[r²SCAN+U] Ca₂MnHfO₆ (001) [#14], 2 O termination above MnHf, from the bulk band edges: ionization energy = 6.6 eV
[HSE06] Sr₃Al₂As₄ (110) [#15], AlAs termination above Sr, from the bulk band edges: ionization energy = 3.9 eV
[r²SCAN+U] Ca4Mn2O7 [Cmce], (001) surface, ending in O over Ca2MnO2, from the bulk band edges: ionization energy = 4.8 eV
[HSE06] pyroxene SrCoGe₂O₆ (110), O termination above CoO, from the bulk band edges: ionization energy = 7.0 eV
[HSE06] Cu₂CdSiSeS₃ (111) [#8], S termination above Si, from the bulk band edges: ionization energy = 6.0 eV
[r2SCAN] Cu₂ZnSnS₄ (101) [#121], a half layer of Zn termination above S, from the bulk band edges: ionization energy = 5.1 eV [experiment: Cu2ZnSnS4 (I-4): ionisation energy 5.28 eV (single crystal, XPS)]
[HSE06] In₂Ti₂O₇ (110) [#12], O termination above O and In, from the bulk band edges: ionization energy = 8.5 eV
[r2SCAN] Ba₂RuF₈ (010) [#12], 2 F termination above Ba₂RuF₄, from the bulk band edges: ionization energy = 6.0 eV
[r2SCAN] Ag₃SbS₄ (010) [#31], 2 S termination above 2 Ag, from the bulk band edges: ionization energy = 5.8 eV
[HSE06] CaSb₂O₄ (100) [#12], Sb termination above SbO₂, from the bulk band edges: ionization energy = 5.5 eV
[r2SCAN] HgWO₄ (111) [#15], O termination above O and O, from the bulk band edges: ionization energy = 7.6 eV
[r²SCAN+rVV10] RbCeTe₂ (101̄1) [#166], a half layer of Rb termination above Te, from the bulk band edges: ionization energy = 3.7 eV